Computed values

crystal & symmetry & case & functional & remark & l = 1 component of the spin population in the atom's PAW sphere [electrons] \\
\hline
baddeleyite-type HfO$_2$ & - & C$_{O}$-In$_{Hf}$ pair, charge 0, spin 1/2, on the O site with 3 Hf at a mean 2.08 Å, about C1 symmetry, nucleus: O with 1 C at 1.45 Å and 2 Hf at 2.13 to 2.15 Å, 1.45 Å from the atom with the most spin & HSE06 hybrid DFT & - & 0.041 \\
wurtzite AlN & P63mc & Ge on Al's site next to Y on Al's site, charge 0, spin 1/2, about C1 symmetry, nucleus: N with 3 Al at 1.87 to 1.91 Å and 1 Ge at 1.96 Å, 1.96 Å from the atom with the most spin & HSE06 hybrid DFT & this charge is never the stable one & 0.059 \\
alpha-Al$_2$O$_3$ & No. 167 & La$_{Al}$-Zr$_{Al}$ pair, charge -1, spin 1, about C1 symmetry, nucleus: O with 3 Al at 1.82 to 2.02 Å and 1 La at 2.42 Å, 3.35 Å from the atom with the most spin & HSE06 hybrid DFT & - & 0.011 \\